Calculated properties

With rigid-ion Morse (force field), we obtain for tetragonal BaSrZr<sub>2</sub>O<sub>6</sub> (#123) (+2.4% uniaxial strain along [001], other dimensions held) an energy relative to the unstrained structure of 9.161 meV atom⁻¹ and a uniaxial stress σ (positive in tension) of 7.963 GPa.

With PBE, we obtain for Sc4InN5 (I4/m) (-1.6% biaxial strain in the (100) plane) (remark: doubtful) an energy relative to the unstrained structure of 7.967 meV atom⁻¹.

With EAM (force field), we obtain for A15 Ta<sub>3</sub>Au (+3% biaxial strain in the (110) plane, other dimensions held) an energy relative to the unstrained structure of 41.09 meV atom⁻¹ and an average of the two in-plane principal stresses (tension taken as positive) of 11.19 GPa.

Calculations on cubic Cs<sub>2</sub>NaFeF<sub>6</sub> (#225) (-1.5% biaxial strain in the (001) plane) with SevenNet-0 (machine-learned potential) yield an energy relative to the unstrained structure of 1.320 meV atom⁻¹ and an average of the two in-plane principal stresses (tension taken as positive) of -0.799 GPa.

With SevenNet-l3i5 (machine-learned potential), we obtain for SrZn2Sb2 (P-3m1) (+3% uniaxial strain along [11-20], other dimensions held) an energy relative to the unstrained structure of 5.227 meV atom⁻¹ and a uniaxial stress σ (positive in tension) of 1.921 GPa.

Calculations on Pb2MoWO8 (I-4) (-3% uniaxial strain along [110], other dimensions held) with PBEsol yield an energy relative to the unstrained structure of 6.538 meV atom⁻¹ and a uniaxial stress σ (positive in tension) of -4.576 GPa.

Calculations on monoclinic WMo<sub>7</sub> (#10) (+1.2% biaxial strain in the (100) plane) with EAM (force field) yield an energy relative to the unstrained structure of 6.324 meV atom⁻¹ and an average of the two in-plane principal stresses (tension taken as positive) of 5.333 GPa.

With PBEsol, we obtain for CoB (Pnma) (-2.25% biaxial strain in the (001) plane, other dimensions held) an energy relative to the unstrained structure of 18.77 meV atom⁻¹ and an average of the two in-plane principal stresses (tension taken as positive) of -18.72 GPa.